Mg5Ta3N8 (R-3m), neutral O interstitial, 32-atom cell, from the pure elements by r2SCAN -> formation energy 1.2 eV
Nb2Si3C5 (P3m1), N substituting for C (site 3 of 5), 1 in 20 by r2SCAN+rVV10 -> density of states within about 0.4 eV of the Fermi level 0.314 states/eV per atom
tetragonal magnesium lanthanum palladium silicide (MgLaPdSi2) (I-4m2, #119) by TASK -> density of states within about 0.2 eV of the Fermi level 0.234 states/eV per atom
tetragonal intermetallic Ti4NiZn(110) slab (P4/mmm, #123), t_film = 4.2 Å by PBEsol -> density of states within about 0.2 eV of the Fermi level 1.393 states/eV per atom
Ir2PtCuAl8 (P422), neutral Ir vacancy (next to 8 Al and 2 Pt), 24-atom cell by LDA -> density of states within about 0.4 eV of the Fermi level 0.407 states/eV per atom
tetragonal hafnium titanium oxide (Hf2TiO6) (P42/mnm, #136), (001) facet, t_film = 4.7 Å by HISS -> electron affinity 1.5 eV
rock-salt SnTe (Fm-3m), Zr substituting for Sn, 1 in 16 by TM (remark: doubtful: it includes the strain energy of another functional's geometry) -> substitution energy 0.0 eV
tetragonal intermetallic Ca5Au4In (P4/mmm, #123) by PET-OMAD-S (machine-learned potential) -> elastic constant C44 30.60 GPa, Poisson's ratio (Hill average) 0.292, longitudinal speed of sound in a polycrystal 3.244 km/s, transverse speed of sound in a polycrystal 1.757 km/s, elastic Debye temperature 203.4 K
orthorhombic intermetallic TiAu2Zn2(110) slab (Cmcm, #63), t_film = 8.2 Å by PBEsol -> work function 4.4 eV
tetragonal intermetallic Pd2In3(100) slab (P4/mbm, #127), t_film = 10.9 Å by r2SCAN -> work function 4.5 eV
Y5Ge3 (P63/mcm), Ca substituting for Y (8-fold site), 1 in 20 by PET-OMAD-S (machine-learned potential) -> substitution energy 0.4 eV
chalcopyrite magnesium germanium diarsenide, copper dopant on a magnesium site, 1/8 substitution by PBEsol -> substitution energy 1.6 eV